compound	symmetry	system	functional	remark	result
PdAu2Sn4	R-3m, rhombohedral	under uniaxial strain of +3% in the [0001] direction, other dimensions fixed	DFT-PBEsol	-	lowest optical phonon at the zone centre (negative if imaginary) 25.11 cm⁻¹
Zn2P	Fm-3m, cubic	-	DFT (LDA)	-	volume 16 Å³ per atom
Lu2PdAg	P4/mmm, tetragonal	-	LDA+U	doubtful	density of states within about 0.2 eV of the Fermi level 0.571 states/eV per atom; mean Fermi velocity 6.547 10⁵ m/s
Ru5Ni	P-6m2, hexagonal	+1.2% axial strain in the [1-100] direction	DFT-r2SCAN	-	volume 13 Å³ per atom